Calculated properties

## am-InGaZnO4, In atom (bonded to 6 O; 3.56 Å from the defect) at an O vacancy holding one H (charge +1; as H on metal; the missing O was bonded to 1 In, 1 Ga and 2 Zn; nearest metals Ga at 2.0 Å, Zn at 2.2 Å, Zn at 2.4 Å, In at 3.0 Å and Ga at 3.1 Å)
DFT-r2SCAN results
remark: not checked against measurements; a learned potential made the glass; without the cell's charged background, about 0.2 eV higher per unit of positive charge; with the core hole its sign may differ
initial-state indium 1s core-electron binding energy minus its mean value in the film without defects: -0.15 eV
initial-state chemical shift of the In 1s XPS binding energy from the same atom's defect-free value: -0.09 eV